Q: What does HSE06 on r²SCAN geometries give for an O atom (bonded to 1 In and 2 Ga; 3.72 Å from the defect) at interstitial H (charge +1; as a hydroxyl; nearest metals Ga at 2.4 Å, Ga at 2.4 Å, In at 2.8 Å, In at 2.9 Å and Ga at 3.0 Å) in a-InGaO (In:Ga = 1:1) (remark: such values missed their lab check; a learned potential made the glass; includes a lasting rearrangement of the glass)?
A: The ¹⁷O quadrupolar coupling constant C_Q is 5.92 MHz.

Q: What does RPBE-D3//r²SCAN+rVV10 give for HNMe2 adsorbed on 4H-SiC(000-1), with one H on each top C atom (coverage 1.02 per nm², intact) (remark: not checked against measurements)?
A: The E$_{ads}$ (negative for stable adsorption) is -0.36 eV.

Q: What does r²SCAN-D4//ωB97X-D3(BJ) give for the bimolecular gas-phase abstraction step NH$_2$ + Ga(C$_2$H$_5$)$_3$ → NH$_3$ + Ga(CH$_3$CH)(C$_2$H$_5$)$_2$ (remark: the same calculation in ωB97M-V missed its lab check on activation energies)?
A: The ΔH‡(298 K) relative to separated reactants on the doublet surface is -37.7 kJ/mol.

Task: estimate the HSE06 on r²SCAN geometries result for a Ga atom (bonded to 4 O; 2.60 Å from the defect) at interstitial H (charge -1; as a hydroxyl; nearest metals Ga at 2.4 Å, Ga at 2.5 Å, Ga at 2.6 Å, Ga at 2.6 Å and In at 2.8 Å) in amorphous In-Ga oxide (In:Ga = 1:2) (remark: such values missed their lab check; a learned potential made the glass; metals trap two of the electrons, and in HSE06 such forms are almost never as stable as charge +1; includes a lasting rearrangement of the glass).
Answer: C_Q(⁷¹Ga) -24.1 MHz

Task: estimate the optB88-vdW//rev-vdW-DF2 result for Rh(PF$_3$) adsorbate on RhSi(011) in the MnP structure type (axis setting b < a < c), Si-terminated and precovered with 12.6 Si atoms per nm² (1.58 nm² cell) (remark: the same calculation in rev-vdW-DF2 missed its lab check on clean surfaces; the search may have missed a lower arrangement of the layer).
Answer: ΔE$_f$ [Rh(s), HF(g), PH$_3$(g), H$_2$(g) reference] -3.95 eV and ΔΔE_ads vs. clean surface (positive = weaker binding) -1.20 eV

Task: estimate the r²SCAN+rVV10 result for InMe3 adsorbed on AlN(10-10), with one F on each top Al and one H on each top N (coverage 1.08 per nm², intact) (remark: not checked against measurements).
Answer: E$_{ads}$ (negative for stable adsorption) -0.80 eV

Task: estimate the DD-PBE0 on HSE06 geometries result for the Mn$_{Ti}$ defect in anatase TiO$_2$ (charge +1, spin 2, about Cs symmetry, nucleus: Ti with 6 O at 1.91 to 1.99 Å, 3.0 Å from the atom with the most spin) (remark: a lower, rearranged state exists; a state with opposed spins is lower; the ground state is unsure).
Answer: Voronoi spin population of the atom 0.008 electrons

Q: What does B3LYP-D4/C-PCM give for Si–N bond cleavage by aqueous OH⁻ in the silicon nitride cluster model Si(OH)$_3$-NH$_2$ (6 further explicit waters, etchant at 1 mol/L, associative path) (remark: this method missed its lab check; ωB97M-V's Si-N barriers are far below those from measured etch rates)?
A: The ΔG(lower → upper point) at T = 25 °C using the barrier-determining pair from ωB97M-V is 60.0 kJ/mol.

Task: estimate the rev-vdW-DF2 result for BH$_2$(ad) on a Ru(10-15) slab preloaded with 1.8 acac ligands per nm² (1.69 nm² cell, acac: acetylacetonate) (remark: this method missed its lab check on clean surfaces).
Answer: formation energy w.r.t. BH$_3$(g) + H$_2$(g) -3.05 eV

Task: estimate the PBE0-D3(BJ)/SMD//B3LYP-D4 result for the aqueous cleavage of the Si-Si bond of Si(NH2)3-SiH3 (a cluster model of silicon-rich nitride) by water (3 further explicit waters, in pure water, associative path) (remark: this method missed its lab check).
Answer: ΔG‡ at 25 °C (maximum rise in G from the reactants or any prior minimum) 70.2 kJ/mol and log₁₀(k$_{TST}$/s⁻¹) per bond (pure H₂O, 25 °C) 0.5

Q: What does ωB97M-V/SMD//B3LYP-D4 give for the aqueous cleavage of the Si-Ge bond of SiH2-Ge on an edge of a ten-atom cage cut from silicon and capped with H, as on a (100) face, with Si elsewhere (a cluster model of SiGe) by HF (3 further explicit waters, etchant at 1 mol/L, associative path) (remark: this method missed its lab check; rough, as its top isn't a saddle; ωB97M-V's barriers for Ge and SiGe are far above those from measured etch rates)?
A: The gas-phase electronic energy component of the Gibbs free energy of activation at 25 °C is 102.5 kJ/mol, the continuum solvation term of the activation Gibbs energy ΔG‡ at 25 °C is -57.8 kJ/mol, the contribution of the zero-point energy change to the free energy of activation at 25 °C is 1.3 kJ/mol, the thermal enthalpy contribution to ΔG‡ at 25 °C is 2.2 kJ/mol and the contribution of the entropy of activation to ΔG‡ at 25 °C (−TΔS‡) is 46.4 kJ/mol.

Q: What does r2SCAN give for an O atom (of a hydroxyl; neighbours In at 2.11 Å (which has 6 O), In at 2.20 Å (6 O), In at 2.33 Å (6 O); H at 0.974 Å; 0.97 Å from the defect) at interstitial H (charge +1; as a hydroxyl; nearest metals In at 2.5 Å, In at 2.6 Å, In at 2.6 Å, In at 3.0 Å and In at 3.4 Å) in amorphous In$_2$O$_3$ (a-In$_2$O$_3$) (remark: not checked against measurements; a learned potential made the glass; without the cell's charged background, about 0.2 eV higher per unit of positive charge; with the core hole its sign may differ)?
A: The initial-state O 1s core-level binding energy shift relative to the O average in the defect-free film is 1.49 eV and the initial-state ΔBE(O 1s) vs. the same atom without the defect is 2.01 eV.

Q: What does r²SCAN with a full core hole give for the mean spectrum of 8 random O atoms in a-InGaO (In:Ga = 3:1) (defect-free, quenched sample 6, 1 eV broadening, energy scale calibrated to ZnO's measured peak) (remark: such values missed their lab check; a learned potential made the glass)?
A: The onset energy of the oxygen K-edge NEXAFS spectrum at the 0.25 Mb level is 531.72 eV, the spectral centroid E$_c$ of the oxygen K-edge absorption in the range 528 to 548 eV is 538.48 eV, the X-ray absorption peak energy E$_p$ (O K edge, 1st of 2 peaks) is 533.9 eV and the photon energy of O K-edge absorption peak 2 of 2 is 537.4 eV.

Task: estimate the r2SCAN result for an O atom (neighbours Ga at 2.03 Å (which has 5 O), In at 2.08 Å (4 O), In at 2.14 Å (6 O); 2.39 Å from the defect) at an O vacancy (charge +2; the missing O was bonded to 4 In; nearest metals In at 2.2 Å, In at 2.4 Å, In at 2.6 Å, In at 2.7 Å and In at 3.5 Å) in a-InGaO (In:Ga = 2:1) (remark: such values missed their lab check; a learned potential made the glass).
Answer: ¹⁷O quadrupolar coupling constant C_Q 3.94 MHz and quadrupole asymmetry parameter η 0.41

Task: estimate the r²SCAN+rVV10 result for the band of the Al-O stretch of OH bonded to two Al (one mode per cell) at the reacting site after the step O-H* + RuCp2 → O-Ru(C5H5)* + CpH on surface-hydroxylated α-Al$_2$O$_3$(0001) with bridge-bonded OH at an areal density of 15.3 nm⁻² (1.4 nm² cell) (remark: not checked against measurements; the product may have lower forms; less sure, as it couples to atoms that were held).
Answer: per-cell infrared absorption intensity for light polarized normal to the surface 1.0 km/mol

Task: estimate the r2SCAN result for Os on Ta's site in Ta2N (space group P-31m) (remark: not checked against measurements).
Answer: defect formation energy of dissolved Os, chemical potentials fixed by bulk Os and bulk Ta 2.92 eV